Computed values

At the r²SCAN+D3(BJ) level, KAgZnSeS (space group P-1, #2) (remark: doubtful: it includes the strain energy of another functional's geometry) shows an E_f of -0.85 eV per atom.
At the MACE-MPA-0 (machine-learned potential) level, Ca3Ga2P4 (space group C2/c, #15) shows an E_f of -0.89 eV per atom.